Calculated properties

With PBE, we obtain for WC-type zirconium monotelluride (+2.4% strain applied along the [0001] axis) (remark: doubtful) an electronic DOS in a window of about ±0.2 eV centered on the Fermi energy of 0.143 states/eV per atom.